Simulation summary

In$_{3}$AsP$_{2}$ in Cc
functional: r2SCAN+rVV10 and r2SCAN
remark: signs depend on the cell's orientation
piezoelectric stress coefficient (e11): 0.00 C/m²
piezoelectric stress coefficient (e12): 0.00 C/m²
piezoelectric stress coefficient (e13): 0.00 C/m²
piezoelectric stress coefficient (e15): 0.00 C/m²
piezoelectric stress coefficient (e24): 0.00 C/m²
piezoelectric stress coefficient (e26): 0.00 C/m²

Mg$_{3}$Ga$_{2}$Se$_{6}$ in R3
functional: r2SCAN+rVV10 and r2SCAN
remark: signs depend on the cell's orientation
piezoelectric stress coefficient (e11): -0.08 C/m²
piezoelectric stress coefficient (e14): 0.01 C/m²
piezoelectric stress coefficient (e15): -0.15 C/m²
piezoelectric stress coefficient (e22): 0.00 C/m²
piezoelectric stress coefficient (e31): -0.17 C/m²
piezoelectric stress coefficient (e33): 0.11 C/m²